Formula; System; Theory; Remark; Integrated IR absorption intensity per cell, polarised along the surface normal [km/mol]
α-cristobalite SiO2(101) surface with 4.9 single silanol groups per nm²; band of the bend of OH bonded to Hf and Ti (one mode per cell) at the reacting site after the step Hf-O-H* + TiCl4 → Hf-O-TiCl3* + HCl (earlier: HfCl4 binds at O-H and loses Cl as HCl, then H2O replaces the grafted group's Cl with OH, releasing HCl (three times)), cell area 1.6 nm²; rev-vdW-DF2; "not checked against measurements; the product may have lower forms"; 91